DFT-r2SCAN gives TiCoP [P21/m] a C44 of 145 GPa, a C55 of 141 GPa, a C66 of 144 GPa, a C15 of -6.2 GPa, a C25 of 1.0 GPa and a C35 of 4.7 GPa. DFT-r2SCAN gives NbW [P4/nmm, no. 129] a C11 of 361 GPa, a C12 of 211 GPa, a C13 of 165 GPa, a C33 of 376 GPa, a C44 of 70.6 GPa and a C66 of 123 GPa. DFT-r2SCAN predicts that Ta₆S [P-1, no. 2] has a C44 of 106 GPa, a C55 of 62.2 GPa, a C66 of 93.0 GPa, a C14 of 5.3 GPa, a C15 of -21.8 GPa and a C16 of 7.3 GPa. DFT-r2SCAN predicts that Ti₅VIr₂ [P-4m2, no. 115] has a C11 of 291 GPa, a C12 of 123 GPa, a C13 of 140 GPa, a C33 of 265 GPa, a C44 of 34.7 GPa and a C66 of 55.3 GPa. r²SCAN+rVV10 predicts that C₉H₂₄Ga₂N₂ [P2/c, no. 13] has a C44 of 6.7 GPa, a C55 of 6.6 GPa, a C66 of 4.6 GPa, a C15 of 1.3 GPa, a C25 of -0.7 GPa and a C35 of -1.0 GPa. DFT-r2SCAN predicts that Hf2RuB2 [P4/mbm] has a C11 of 467 GPa, a C12 of 107 GPa, a C13 of 138 GPa, a C33 of 386 GPa, a C44 of 187 GPa and a C66 of 177 GPa. DFT-r2SCAN predicts that Fe₃Pt [Fm-3m, no. 225] has a C11 of 262 GPa, a C12 of 167 GPa and a C44 of 109 GPa. DFT-r2SCAN predicts that MoNi2 [Cmcm] has a C44 of 44.6 GPa, a C55 of 96.0 GPa and a C66 of 96.1 GPa.